Calculated properties

- Ni4Mg2C (space group I4_1/amd): DFT (r2SCAN) 3d-projected electron count per Ni site in the occupied bands 8.9, Ni 3d-band center vs. EF (occupied states) -2.07 eV, 2p-projected electron count per C site in the occupied bands 3.6, C 2p-band center vs. EF (occupied states) -5.85 eV
- FeZn7 (space group Fm-3m): DFT (r2SCAN) absorption cross section per particle volume (C_abs/V) for a small sphere immersed in water, 400 to 700 nm 10 μm²/μm³, absorption cross section per particle volume (C_abs/V) for a small sphere immersed in water, 700 to 1350 nm 3.7 μm²/μm³
- ZrAgZnSn (space group Pmmm): DFT (r2SCAN) interband ε2 averaged over 800–2500 nm 18
- Ga6Mg6Ca (space group Immm): DFT (r2SCAN) product of resistivity and electron mean free path along the least favourable axis 20.8 ×10⁻¹⁶ Ω m²